Within transition-state theory on HSE06-D3(BJ)//r2SCAN+rVV10, the reaction Ru(EtCp)2 → C14H17Ru* + H* (by C-H scission; Ru(EtCp)2 = bis(ethylcyclopentadienyl)ruthenium) at a full inhibitor layer of pyridine (bound by pyridine → C5H4N* + H*; 2.0 per nm²) on OH-terminated a-MoO₃ (4.1 OH/nm²) as a model for molybdenum native oxide (at a gas pressure of 10 Pa, in a 1.46 nm² simulation cell) (remark: not checked against measurements; a higher saddle may lie on the way; a structure isn't fully relaxed; from a constrained structure, not a true saddle; its electronic state is in doubt; one patch of a glass that a learned potential made; with estimated vibrations) is found to have a log10 of the surface reaction rate constant relative to the adsorbed state, k in s⁻¹, T = 250 °C of -20.3. Within optB88-vdW//r2SCAN+rVV10, the reaction HfCl4 → HfCl3* + Cl* at a full inhibitor layer of acetone (bound by acetone → C3H5O* + ½ H2; 4.7 per nm²) on clean (110) surface of tungsten (1.48 nm² surface unit cell) (remark: not checked against measurements; the top may be a constrained point on the way into the layer) is found to have an ETS relative to the separated reactants of -0.24 eV and a ΔE‡ shift of the TS level by the inhibitor (inhibited − uninhibited, best site on each) of 2.20 eV. The reaction Mo(NMe2)4 → Mo(NMe2)3* + NMe2* (Mo(NMe2)4 = tetrakis(dimethylamido)molybdenum) on amorphous HfO2 with 6.7 OH per nm² (1.19 nm² cell) was studied in rev-vdW-DF2//r2SCAN+rVV10 (remark: r2SCAN+rVV10 missed its lab check on barriers; a lower path may exist; a spin crossing wasn't calculated; a structure isn't fully relaxed; crowded by its periodic images; one patch of a glass that a learned potential made; other bonds change too; the path was followed in a higher electronic state), where its activation energy Ea referenced to the adsorbed state equals 1.37 eV and its ETS relative to the separated reactants equals 0.38 eV. Within transition-state theory on rev-vdW-DF2//r2SCAN+rVV10, the reaction Ge-H* + Si3H8 → Ge-SiH3* + SiH3(SiH3) on Si0.5Ge0.5(100)-(2×1), with one H on each dimer atom (1.22 nm² cell, gas at 10 Pa) (remark: this method missed its lab check on sticking probabilities; one random arrangement of the alloy; with estimated vibrations) is found to have a log10 of the surface reaction rate constant relative to the adsorbed state, k in s⁻¹, T = 250 °C of -7.3.